Simulation summary

[DFT (r2SCAN)] Σ27(115) copper grain boundary with sulfur replacing the host atom at the crowded site: segregation energy per defect = -0.5 eV, boundary energy = 0.322 J/m², excess volume = 1.33 Å, specific resistance = 0.7512 fΩ m²